First-principles data

crystal & symmetry & system & method & remark & segregation energy per H atom from the bulk to the relaxed fracture surface (negative for an embrittler) [eV] & relative change in relaxed cleavage energy compared with the pristine crystal [%] \\
\hline
cubic Cu & Fm-3m, No. 225 & brittle cleavage on a (111) plane containing an interstitial hydrogen layer, H coverage 4.52 atoms nm⁻² or 1 per 4 primitive 1×1 cells, no net cell charge, cleavage through a 2.06 Å interlayer gap & PBEsol on rescaled r2SCAN geometries & - & -0.70 & -15.4 \\
cubic Al & Fm-3m, No. 225 & brittle cleavage on a (111) plane containing an interstitial hydrogen layer, H areal density 14.52 nm⁻², i.e. 1 per 2D primitive cell, uncharged cell, interlayer spacing 2.30 Å at the cut & RPBE on rescaled r2SCAN geometries & the guests by themselves already part the crystal & -0.30 & -44.6 \\